Computed values

Compound	Space group	System	Theory	Remark	A_iso(¹¹⁵In) [MHz]	Anisotropic ¹¹⁵In hyperfine interaction constant b (A∥ = a + 2b) [MHz]
bixbyite indium oxide	-	complex formed by an In vacancy defect and a Sn dopant on an In site, charge -1, spin 1/2, on the In site with 6 O at a mean 2.18 Å and the In site with 6 O at a mean 2.19 Å, about C1 symmetry, nucleus: In with 6 O at 2.08 to 2.28 Å, 2.28 Å from the atom with the most spin	HSE06 hybrid DFT	this charge is never the stable one; the isotropic part lacks core polarization	-120	-1.29
IGZO	P2/m, #10	In vacancy defect, Ga and Zn ordered in rows, charge -1, spin 1, on the In site with 6 O at a mean 2.19 Å, about C2h symmetry, nucleus: In with 6 O at 2.15 to 2.21 Å, 3.82 Å from the atom with the most spin, mean of 2 alike	HSE06 hybrid DFT	this charge is never the stable one; the isotropic part lacks core polarization	-1.17	0.20